{"compound": "tetragonal germanium oxide", "system": "F_O, charge +1, no free-carrier scattering, 1e20 defects/cm³", "method": "r2SCAN + T-matrix and Boltzmann transport", "remark": "this method missed its lab check on dopants that give free carriers; the defect's scattering is probably a little low", "lattice thermal conductivity perpendicular to the c axis at 300 K [W/(m·K)]": 40.9, "c-axis lattice thermal conductivity κL at 300 K [W/(m·K)]": 64.5}
{"compound": "In2O3:Hf (Ia-3, [Hf] = 9.5×10²⁰ cm⁻³, 3.12% of In sites)", "system": "periodic array of neutral dopants, site beside 6 O, at the undoped r2SCAN lattice, site symmetry 2, no spin-orbit coupling", "method": "TASK on r2SCAN geometries", "remark": "not checked against measurements; another form is close in energy, and other methods may prefer it", "Fermi energy measured from the bottom of the conduction band in the dopant-free host with as many added electrons and a uniform neutralizing background [eV]": 1.119}
{"compound": "β-Si3N4(0001) surface with 6.0 NH2 and 6.0 NH groups per nm²", "system": "surface N atom (bonded to H and Si, and to Si of the adsorbate; level with the adsorbate-free surface's top heavy atom) beside the adsorbed product of the step N-H* + N-Si(SiCl3)Cl2* → (N)2Si(SiCl3)Cl* + HCl (earlier: Si2Cl6 binds at N-H and loses Cl as HCl; SiCl3 = trichlorosilyl), coverage 0.67 per nm²", "method": "HSE06 ΔSCF on r2SCAN+rVV10 geometries", "remark": "its lab check passed, but had no case like this; the product may have lower forms", "EB(N 1s) (adsorbate-free surface E_vac = 0, calibrated to one experimental line) [eV]": 401.46, "binding energy offset of the nitrogen 1s photoemission peak from the substrate's own peak [eV]": 1.03}
{"compound": "diamond cubic elemental silicon", "system": "Cd_Si, charge -1, spin 1/2, about Cs symmetry, nucleus: Si with 4 Si at 2.36 Å, 3.72 Å from the atom with the most spin, mean of 2 alike", "method": "r2SCAN on HSE06 geometries", "remark": "sensitive to the k-mesh", "spin density integrated over the atom's Voronoi cell [electrons]": 0.035}
{"compound": "bare surface of noncrystalline InGaZnO4", "system": "etch step CF4(g) → CF3 (on 1 O) + F (on 1 Ga and 1 Zn) (CF4 breaking its C-F bond), 1.16 nm² cell", "method": "RPBE//r2SCAN+rVV10", "remark": "not checked against measurements; one patch of a glass that a learned potential made", "energy of adsorption before reaction (negative = favourable) [eV]": 0.25, "reaction energy ΔEr (product relative to isolated reactants) [eV]": -0.82}
{"compound": "gas-phase oxidative addition of Si2H6 to Rh(acac) to form Rh(SiH3)2(acac)", "system": "acac: acetylacetonate", "method": "r2SCAN-D4//ωB97X-D3(BJ)", "remark": "the same calculation in ωB97M-V missed its lab check on activation energies; a ground state's spin is unsure; one step's saddle wasn't found in DFT", "H(TS) − ΣH(isolated starting reactants) at 298 K for step 2 of 2 on the singlet path [kJ/mol]": -278.1}
{"compound": "solid Pt(C10H5F7NO)2 (C10H5F7NO has SMILES [O-]C(=Cc1ccccn1)C(F)(F)C(F)(F)C(F)(F)F)", "system": "molecular crystal, space group P21/c, 2 formula units per primitive cell, hypothetical packing copied from the Pd analogue", "method": "rev-vdW-DF2", "mass density [g cm⁻³]": 2.381, "lattice parameter (unique axis) [Å]": 5.846}
{"compound": "amorphous InGaO_x (In/Ga = 3/1)", "system": "In atom (bonded to 6 O; 3.67 Å from the defect) at an O vacancy holding one H (charge -1; as H on metal; the missing O was bonded to 3 In and 1 Ga; nearest metals Ga at 1.3 Å, In at 1.7 Å, In at 2.6 Å, In at 2.6 Å and In at 3.7 Å)", "method": "DFT (r2SCAN)", "remark": "such values missed their lab check, which had only other elements; a learned potential made the glass; metals trap two of the electrons, and in HSE06 such forms are almost never as stable as charge +1; the sign means little, as η is near 1", "¹¹⁵In nuclear quadrupole coupling constant (C_Q) [MHz]": 152, "asymmetry ηQ of the quadrupole coupling tensor": 0.94}
{"compound": "amorphous HfO2 between TaN(001) electrodes with 4.8 more O per nm²", "system": "O atom (bonded to 3 Hf at 2.00 to 2.13 Å; 2.4 Å from the defect's centre; 4.1 Å into the amorphous HfO2 from the electrode's outer plane) at interstitial O (2.2 Å into the amorphous HfO2 from the electrode's outer plane) in a stack", "method": "PBEsol ΔSCF on r2SCAN geometries", "remark": "atoms' shifts narrowly missed their lab check; one small model of the interface; the stack has a lower, rebuilt form; the shift's zero is unsure by a few tenths of an eV", "O 1s core-level shift (CLS) referenced to the average binding energy 3 to 5.5 Å from the metal in amorphous HfO2 with the defect absent [eV]": 0.12, "frozen-orbital (initial-state) contribution to the O 1s BE shift relative to the mean line of defect-free amorphous HfO2 at 3–5.5 Å from the metal [eV]": 0.01, "final-state contribution to the O 1s core-level shift relative to the average line 3 to 5.5 Å from the metal in defect-free amorphous HfO2 [eV]": 0.11}
{"compound": "bare W(110)", "system": "O atom (bonded to Ru, and to 3 W of the surface; one of 3 alike) of intact adsorbed RuO4, coverage 0.88 per nm²", "method": "RPBE ΔSCF on r2SCAN+rVV10 geometries", "remark": "its lab check passed, but had no case like this; partly dissociated, with a bond stretched by over 18%; at best metastable, as a reacted form is lower", "BE(O 1s) relative to the Fermi edge with single-line experimental calibration [eV]": 531.20}
{"compound": "surface reaction AlClI3_ads → AlClI2_ads + I_ads on NiAl(110), Al/Ni termination", "method": "rev-vdW-DF2", "remark": "the saddle has no imaginary mode on a rigid slab", "stretched Al-I bond length in the TS geometry (bond breaking) [Å]": 3.29, "net QTAIM charge on the adsorbate in the transition state [e]": -0.47, "ZPE correction to the forward barrier [eV]": 0.00}
{"compound": "Al(CH3)F* → AlF* + CH3* on Mo(111)", "method": "optB88-vdW//rev-vdW-DF2", "remark": "the same calculation in rev-vdW-DF2 missed its lab check", "forward barrier Ea,fwd, referenced to the adsorbed reactant [eV]": 0.45}
{"compound": "α-aluminum trifluoride", "system": "H_i", "method": "G0W0@r2SCAN + r2SCAN relaxation energies", "remark": "the host's gap may be too narrow; not converged with the cell's size; not checked against measurements", "(1+/0) thermodynamic transition level above the valence band edge [eV]": 9.18, "(0/1-) thermodynamic transition level above the valence band edge [eV]": 9.79}
{"compound": "interstitial H near the interface of Si3N4 on the polar faces of Al0.25Ga0.75N", "system": "3.6 Å into the Al0.25Ga0.75N from interface 1, the metal face, (0001), of Al0.25Ga0.75N against Si3N4, bonded to 1 N at charge +1, bonded to 1 Al + 2 Ga at charge -1", "method": "DFT (r2SCAN)", "remark": "one site in one model; a metastable level in HSE06; the H stays a proton, with its electrons on the stack's own atoms; the same calculation in HSE06 missed its lab check", "thermodynamic charge transition level ε(+1/0) referenced to the Al0.25Ga0.75N valence band maximum [eV]": 2.77}
{"compound": "gaseous AuF3", "system": "name: gold trifluoride", "method": "ωB97M-V without VV10//ωB97X-D3(BJ)", "remark": "not checked against measurements", "static isotropic electronic polarizability α_iso [Å3]": 5.51}
{"compound": "α-quartz silicon dioxide", "system": "nearest-neighbor v_O–As_Si pair, net spin 0 μB at charge +1 and 1 μB at charge 0, in a metastable form at charge 0", "method": "HISS", "remark": "such values missed their lab check", "Franck–Condon energy EFC in final charge state +1, from the ground-state geometry of initial charge state 0 [eV]": 3.12}